compound  space group  case  method  DFT-HSE06 adsorption energy of atomic chlorine [eV]
Ti2NbC2  C2/c  (10-1) surface  the study of adsorption in HSE06 (starting from r²SCAN's structures)  -2.678